Within r²SCAN, Ni6Co3Cu2Al (space group Immm) (remark: doubtful: it includes the strain energy of another functional's geometry) is found to have an enthalpy of mixing ΔH_mix from the Immm end members Ni6Cu5Al and Ni6Co5Al of 39.40 meV per atom.